First-principles data

| Compound | Symmetry | System | Functional | Remark | Result |
|---|---|---|---|---|---|
| BiTeI | P6_3mc, No. 186 | - | r²SCAN+D3(BJ) | - | min. optical phonon freq. at Γ (imag. as negative) 16.14 cm-1 |
| GaCu2ScO4 | P-3m1, No. 164 | - | MACE-MPA-0+D3(BJ) (machine-learned potential) | - | min. optical phonon freq. at Γ (imag. as negative) 45.06 cm-1 |
| Ni3SeO6 | R3 | - | PET-OMat-S (machine-learned potential) | not the ground state | min. optical phonon freq. at Γ (imag. as negative) 161.8 cm-1 |
| Cd2Na | Fd-3m, No. 227 | - | SevenNet-l3i5 (machine-learned potential) | - | min. optical phonon freq. at Γ (imag. as negative) 40.66 cm-1 |
| MoCr2Sn6 | C222 | - | SevenNet-l3i5 (machine-learned potential) | - | min. optical phonon freq. at Γ (imag. as negative) -41.76 cm-1 |
| MnCo2Fe | Pmmm, No. 47 | - | PET-OMat-S (machine-learned potential) | - | min. optical phonon freq. at Γ (imag. as negative) 166.2 cm-1 |
| wurtzite ZnS | - | +2.25% uniaxial strain parallel to [0001] | GGA-PBEsol | - | min. optical phonon freq. at Γ (imag. as negative) 73.74 cm-1 |
| Heusler AlRu2Ta | Fm-3m, No. 225 | under 5 GPa pressure | GGA-PBE | - | min. optical phonon freq. at Γ (imag. as negative) 177.1 cm-1 |
| cuprite Cu2O | - | (111) in-plane biaxial strain of -1.2% | revPBE+D3 | - | min. optical phonon freq. at Γ (imag. as negative) 39.70 cm-1 |
| Pb2HfSnO6 | Pmm2 | - | MACE-MPA-0 (machine-learned potential) | - | min. optical phonon freq. at Γ (imag. as negative) -57.67 cm-1 |
| cubic TaNaO3 | - | - | PET-MAD-S 1.6 (machine-learned potential) | - | min. optical phonon freq. at Γ (imag. as negative) -71.55 cm-1 |
| HgZnS2 | P3m1 | - | rev-vdW-DF2 | - | min. optical phonon freq. at Γ (imag. as negative) -26.57 cm-1 |
| B2NP | Cmm2, No. 35 | - | PET-OMAD-S+D3(BJ) (machine-learned potential) | - | min. optical phonon freq. at Γ (imag. as negative) -47.44 cm-1 |
| Zn3HgS2Se2 | P3m1, No. 156 | - | Stillinger-Weber (force field) | - | min. optical phonon freq. at Γ (imag. as negative) 44.10 cm-1 |
| ordered Cd0.5Zn0.5Se | P-4m2, No. 115 | - | GGA-PBE | - | min. optical phonon freq. at Γ (imag. as negative) 53.32 cm-1 |
| In5AlSbPAs4 | Pm | - | PET-OMat-S (machine-learned potential) | - | min. optical phonon freq. at Γ (imag. as negative) 33.00 cm-1 |
| InLiO | P4/mmm | - | PET-MAD-S 1.6 (machine-learned potential) | - | min. optical phonon freq. at Γ (imag. as negative) 144.8 cm-1 |
| Zn3S2Te | I-4m2, No. 119 | - | LDA | - | min. optical phonon freq. at Γ (imag. as negative) 50.93 cm-1 |
| LuScBi2O6 | P3m1, No. 156 | - | SevenNet-l3i5 (machine-learned potential) | - | min. optical phonon freq. at Γ (imag. as negative) 43.58 cm-1 |
| Sn8Cu3Au5 | P2/m, No. 10 | - | PET-MAD-S 1.6 (machine-learned potential) | - | min. optical phonon freq. at Γ (imag. as negative) 35.60 cm-1 |
| BaSnO2 | P4mm | on the lattice of PbSnO2 | r²SCAN+rVV10 | - | min. optical phonon freq. at Γ (imag. as negative) 131.8 cm-1 |
| Cu2ZnSnSe4 | I-42m | at 4 GPa | MACE-MPA-0 (machine-learned potential) | - | min. optical phonon freq. at Γ (imag. as negative) 49.29 cm-1 |
| CsO | Immm, No. 71 | (100) in-plane biaxial strain of +2% | GGA-PBEsol | - | min. optical phonon freq. at Γ (imag. as negative) 68.05 cm-1; direction-averaged optical dielectric constant 3.244; orientationally averaged refractive index in the long-wavelength limit 1.801 |
| NaGaF4 | I-4m2 | - | GGA-PBE | - | min. optical phonon freq. at Γ (imag. as negative) -63.22 cm-1; direction-averaged optical dielectric constant 2.021; orientationally averaged refractive index in the long-wavelength limit 1.422; extraordinary minus ordinary refractive index 0.014 |